Computed values

crystal  system  method  remark  result
amorphous HfO2 with 6.7 F atoms/nm²  C atom (bonded to 2 O and C) of intact adsorbed acetic acid, coverage 0.84 per nm²  r²SCAN ΔSCF on r²SCAN+rVV10 geometries  not checked against measurements; one small patch, and a learned potential made the glass; the surface is metastable, as it has a lower form; at best metastable, as a reacted form is lower; a bond of the surface opens; less sure, as electrons probably drifted into a level that the hole pulls down  core-level C 1s binding-energy shift (relative to C bonded to 2 O and C in gaseous AcOH) -0.01 eV; final-state (screening) part of the C 1s shift (relative to C bonded to 2 O and C in gaseous AcOH) -2.01 eV
α-cristobalite SiO2(101) with 4.9 single silanols per nm²  C atom (in a molecule with no bond to the surface; bonded to 3 H and C; one of 3 alike) of intact adsorbed AsEt3, coverage 0.61 per nm²  HSE06 ΔSCF on r²SCAN+rVV10 geometries  not checked against measurements  core-level C 1s binding-energy shift (relative to C bonded to 3 H and C in gaseous AsEt3) -0.33 eV
bare Rh(111)  C atom (in CO; bonded to O, and to Rh of the surface) of reacted Cr(CO)6 (split into C4CrO4 (on Rh) and 2 × CO (on Rh)), coverage 1.01 per nm²  PBEsol ΔSCF on r²SCAN+rVV10 geometries  not checked against measurements; other products may be lower  core-level C 1s binding-energy shift (relative to C bonded to O and Cr in gaseous Cr(CO)6, after adding the adsorbate-free surface's work function) -2.27 eV
Ru(0001), with a quarter layer of O in hcp hollows (2×2)  C atom (bonded to 3 H and C; C-C 1.52 Å) of intact adsorbed ZnEt2, coverage 0.57 per nm²  PBEsol ΔSCF on r²SCAN+rVV10 geometries  not checked against measurements; at best metastable, as a reacted form is lower  core-level C 1s binding-energy shift (relative to C bonded to 3 H and C in gaseous ZnEt2, after adding the adsorbate-free surface's work function) -1.25 eV
bare Si(100) in the p(2×2) buckled-dimer reconstruction  C atom (bonded to 3 H and C; one of 9 alike) of intact adsorbed Ta(NtBu)(NEt2)3, coverage 0.42 per nm²  r²SCAN ΔSCF on r²SCAN+rVV10 geometries  not checked against measurements; at best metastable, as a reacted form is lower  core-level C 1s binding-energy shift (relative to C bonded to 3 H and C in gaseous Ta(NtBu)(NEt2)3, a mean over 9 such atoms) 0.36 eV; initial-state part of the C 1s shift (relative to C bonded to 3 H and C in gaseous Ta(NtBu)(NEt2)3, a mean over 9 such atoms) 1.42 eV; final-state (screening) part of the C 1s shift (relative to C bonded to 3 H and C in gaseous Ta(NtBu)(NEt2)3, a mean over 9 such atoms) -1.06 eV
AlN(10-10) with one NH2 on each surface Al atom and one H on each surface N atom  C atom (in C5H7O2, which has no bond to the surface; bonded to O and 2 C; one of 2 alike) of reacted acetylacetone (enol) (split into C5H7O2 (with no bond to the surface) and H (on N)), coverage 1.08 per nm²  HSE06 ΔSCF on r²SCAN+rVV10 geometries  not checked against measurements; other products may be lower  core-level C 1s binding-energy shift (relative to C bonded to O and 2 C in gaseous Hacac, C-O 1.25 Å, C-C 1.43 to 1.50 Å) -2.12 eV
heterostructure of SiO2 on 4H-SiC with (11-20) substrate orientation  C atom (bonded to 3 Si at 1.78 to 1.79 Å; 2.1 Å from the defect's centre; 3.5 Å into the 4H-SiC from the interface) at a Si vacancy (charge -3; spin moment 1 μB; 5.3 Å into the 4H-SiC from the interface) in a stack  r²SCAN ΔSCF on HSE06 geometries  atoms' shifts narrowly missed their lab check; one small model of the interface; the mean of any spin-split line  core-level C 1s binding-energy shift (relative to the same atom without the defect) -3.10 eV